Computed values

According to r2SCAN, GaNb$_2$O$_5$ [P2$_1$/m, no. 11] has a calculated density of 4.38 g/cm3, a signed distance to the hull of all other phases (positive above) of 149 meV/atom and a crystal binding energy relative to isolated atoms of 6.13 eV per atom. At the r2SCAN level, Ta$_2$Nb$_2$C$_3$As$_2$ [P6$_3$/mmc, no. 194] shows a mean atomic volume of 13.6 A^3/atom. According to r²SCAN+rVV10, the LaMg$_3$Sb$_3$ (10$\bar{1}$1) surface [R$\bar{3}$, no. 148] has a surface energy σ of 0.68 J m⁻². At the r²SCAN+rVV10 level, Cs$_2$SnTeS$_4$ [I4/mcm, no. 140] shows a mean specific surface energy of the Wulff polyhedron of 0.34 J m⁻², a percentage of total facet area from the dominant form in the equilibrium morphology of 30 %, a flatness of the minimum-surface-energy crystal shape of 1, an elongation of the equilibrium morphology of 1.64, an ECS sphericity of 0.92 and a formation energy E$_f$ of 5 nm NPs of -0.769 eV per atom.